Computed values

interstitial H in amorphous Ga-Zn oxide (Ga:Zn = 1:5) (150-atom sample no. 7) was studied in HISS + transition-state theory with r2SCAN prefactors (remark: a learned potential made the glass; the activation energy is too high, to judge by measurements), where its diffusion activation energy of the defect (charge state +1, 100–400 °C) equals 1.51 eV and its Arrhenius pre-exponential of the diffusivity as log10(D_0 in cm²/s), q = +1, T = 100–400 °C equals -1.0.
Within r2SCAN + one-dimensional multiphonon theory with HSE06 coupling, a substitutional Ti dopant (Ti(Si)) in Si (silicon) (spin magnetic moments of 0 and 1 μB in charge states 0 and -1, respectively) (remark: one charge would lose its carrier to a band; other routes probably dominate; such values missed their lab check badly, and real capture can be far faster) is found to have a direct nonradiative multiphonon electron capture cross section at room temperature, initial charge state 0 of 1e-17 cm².
Bis(cyclopentadienyl)dimethylhafnium adsorbed on amorphous HfO2 with 6.7 OH per nm² (1.19 nm² cell, gas at 10 Pa) was studied in transition-state theory on rev-vdW-DF2//r2SCAN+rVV10 (remark: not checked against measurements; one patch of a glass that a learned potential made), where its log10 of the equilibrium fractional coverage by the intact molecule at 250 °C, ignoring reactions equals -5.0.
Within scalar-relativistic MP2, an isolated neutral Nb–La atom pair (collision: head-on, energy: CM frame, electronic state: lowest found) (remark: not checked against measurements; less sure, as one determinant describes the pair poorly; far from CCSD(T), as second order isn't enough) is found to have a distance of closest approach at 1 eV of 1.828 Å.
the reaction CHCHCHC* + O* → CCHCHC* + OH* on the Ru(10-11) surface was studied in rev-vdW-DF2 (remark: this method missed its lab check), where its activation barrier with respect to the separately adsorbed reactants equals 1.41 eV.
Within r2SCAN, an O atom (bonded to 1 In and 2 Ga at 1.81 to 2.64 Å) in underdense amorphous InGaZnO4 of density 5.24 g/cm³ (non-defective cell, melt-quench realization 4) (remark: such values missed their lab check; a learned potential made the glass) is found to have a ¹⁷O QCC (C_Q) of 4.33 MHz and an EFG asymmetry parameter η of 0.64.
Within optB88-vdW//rev-vdW-DF2, adsorbed WBr5 on Si-terminated tetragonal WSi2(112) (remark: the same calculation in rev-vdW-DF2 missed its lab check on binding energies) is found to have a G_ads (harmonic), 10 Pa, 200 °C of -1.92 eV, a G_ads (harmonic), 10 Pa, 300 °C of -1.63 eV and a G_ads (harmonic), 10 Pa, 400 °C of -1.34 eV.
the reaction CH2NH2* → CHNH2* + H* on Al-terminated Al3Ta(110) was studied in harmonic transition-state theory on rev-vdW-DF2 (remark: this method missed its lab check on barriers), where its log10(k_f/s⁻¹) at 200 °C equals -1.6, its log10(k_f/s⁻¹) at 300 °C equals 0.9, its log10(k_f/s⁻¹) at 400 °C equals 2.7 and its log10 of the reverse reaction rate per site in s⁻¹ at unit coverages and 300 °C equals 9.1.
AlH2(Me-amd) on Al/Rh-terminated RhAl(110) (Me-amd: N,N'-dimethylacetamidinate) was studied in r2SCAN+rVV10//rev-vdW-DF2 (remark: the same calculation in rev-vdW-DF2 missed its lab check), where its adsorption energy E_ads (negative = bound) equals -3.90 eV and its E_form using solid Al and CH4, NH3 and H2 gases as references equals 0.86 eV.
Within B2GP-PLYP-D3(BJ)//ωB97X-D3(BJ), gaseous Ti(NH2)2 (name: diamidotitanium) (remark: not checked against measurements; spin-contaminated) is found to have an electron affinity at the fixed neutral geometry of 0.22 eV, an adiabatic electron affinity (AEA) of 0.30 eV and a first VDE of the corresponding monoanion of 0.29 eV.
Within r2SCAN+rVV10, an orthorhombic (Pca2_1) Hf0.5Zr0.5O2(001) ferroelectric capacitor with W(110) electrodes at zero bias (8 cation planes thick, ordered alloy, bcc W strained to fit the film, abrupt single-domain model, polarization counted from cubic fluorite, with 1/2 F added for each outermost cation at its top interface, polarized toward the top interface, at the interface that the polarization points toward) (remark: not checked against measurements; the film reconstructed here) is found to have a d(outermost film cations–first electrode plane) of 2.72 Å, a buckling Δz of the first electrode plane of 0.29 Å, an area-normalized Bader charge of the adjacent half-electrode of 1.79 e/nm², a mean F Bader charge (outermost F sites of the film) of -0.81 e, a mean O Bader charge (outermost O sites of the film) of -1.26 e and a maximum F–cation rumpling at the film's termination (positive for F outward) of 0.18 Å.
Within LAK on r2SCAN geometries, a Zn atom (bonded to 4 O at 1.90 to 2.01 Å) in a-InZnO (In:Zn = 1:5) (non-defective cell, melt-quench realization 2) (remark: such values missed their lab check; a learned potential made the glass) is found to have an electric quadrupole interaction constant C_Q(⁶⁷Zn) of -22.4 MHz.
Within RPBE, a Ga dangling bond (two As and one O neighbours) near the interface of Al2O3 on Ga-terminated GaAs(001) (0.8 Å into the GaAs from interface 1, the upper cation-terminated (001) face of GaAs against Al2O3, total charge 0, reaction: Ga• + HF → Ga-F + H) (remark: one path at one site in one model; the released atom ends up bonded, not free; the start is hardly a minimum; not checked against measurements) is found to have an E_TS − E_IS of 0.00 eV.
Within scalar-relativistic MP2, an isolated neutral Al–Tl atom pair (lowest electronic state obtained, classical binary collision, repulsive part of the potential only, energy in the centre-of-mass frame) (remark: not checked against measurements) is found to have a MTCS at 100 eV of 4.15 Å² and a MTCS at 300 eV of 2.56 Å².
Within PBE0-D3(BJ)//ωB97X-D3(BJ), the gas-phase dissociation SnH3(OSiMe3) → SnH3 + OSiMe3 (remark: not checked against measurements) is found to have a bond dissociation energy D_0 of 3.87 eV.
Within optB88-vdW//rev-vdW-DF2, Mo(PF3)3/Mo(110) (remark: the same calculation in rev-vdW-DF2 missed its lab check) is found to have an E_form using solid Mo and HF, PH3 and H2 gases as references of -7.90 eV.
gaseous GeMe2F2 was studied in PBE0-D3(BJ), where its permanent electric dipole moment equals 3.56 D, its highest occupied molecular orbital eigenvalue, ε_HOMO equals -9.00 eV, its calculated HOMO-LUMO energy gap equals 8.52 eV, its zero-point vibrational energy equals 204.9 kJ mol⁻¹, its molar entropy under standard conditions of pressure, 298 K equals 358 J/(mol K) and its ω of the strongest IR band (harmonic) equals 694 cm^-1.
The reaction SiHCl3(g) → SiHCl2* + Cl* (dissociative adsorption) at the two atoms of one dimer (bare Si and bare Si) on Si(001)-2×1 with H background coverage around the reaction site and one Sb atom just beneath that site (in-plane supercell area 2.36 nm²) was studied in transition-state theory on r2SCAN+rVV10 (remark: this method missed its lab check on barriers; a lower path may exist), where its log10 of the rate in s⁻¹ per unoccupied site for gas-phase reactant at 1 Torr crossing the barrier at 400 °C equals 1.2, its log10 of the rate in s⁻¹ per unoccupied site for gas-phase reactant at 1 Torr crossing the barrier at 600 °C equals 1.3, its log10 of the rate in s⁻¹ per unoccupied site for gas-phase reactant at 1 Torr crossing the barrier at 800 °C equals 1.5, its log10 of the rate in s⁻¹ per unoccupied site for gas-phase reactant at 1 Torr crossing the barrier at 1000 °C equals 1.6, its common logarithm of the rate constant in s⁻¹ for the adsorbed reactant to cross the barrier at 400 °C equals 9.7 and its common logarithm of the rate constant in s⁻¹ for the adsorbed reactant to cross the barrier at 600 °C equals 10.3.
Ta diffusion via vacancies in cubic NiAl (nickel monoaluminide) in #221 (substitutional on the Ni site, paired with V_Ni) was studied in PBEsol on r2SCAN geometries (remark: the same calculation in r2SCAN missed its lab check; an upper bound), where its activation energy for diffusion with a frozen-in vacancy concentration equals 2.49 eV.
Substitutional C on the O site adjacent to substitutional Ge on the Ga site (C(O)–Ge(Ga)) in monoclinic gallium oxide (charge -1, on the O site with 4 Ga at 1.87 to 2.07 Å and the Ga site with 4 O at 1.84 to 1.87 Å, atom: Ge with 3 O at 1.81 to 1.83 Å and 1 C at 1.82 Å, part of the defect) was studied in r2SCAN, where its ground-state Bader charge of Ge equals 2.09 e.
A (210)-oriented surface of cubic RuAl (ruthenium aluminide) in #221 (outer planes as cut: Al/Ru/Al/Ru at depths of 0.0/0.7/1.3/2.0 Å) was studied in RPBE//rev-vdW-DF2 (remark: not checked against measurements), where its WF equals 4.17 eV.
Within r2SCAN, HfPdGa in P-62c (r2SCAN structure) is found to have a ⟨v_F⟩ of 2.74 ×10⁵ m/s.
Within PBE0-D3(BJ)//ωB97X-D3(BJ), the process AlH2(SH)(g) + e⁻ → AlH(SH)(g) + H⁺(g) + 2e⁻ (remark: not checked against measurements) is found to have a thermochemical threshold at 0 K of 16.98 eV.
the aqueous cleavage of the Si-O bond of Si(OH)3-OCH3 (a cluster model of deposited SiO2) by HF (3 extra explicit H2O, [etchant] = 1 M, associative pathway) was studied in ωB97M-V/C-PCM//B3LYP-D4 (remark: this method missed its lab check), where its effective activation Gibbs energy at 25 °C (maximum rise above the lowest preceding minimum, reactants included) equals 70.1 kJ mol⁻¹ and its log10 k (Eyring, per bond, k in s⁻¹, 25 °C, 1 M etchant) equals 0.5.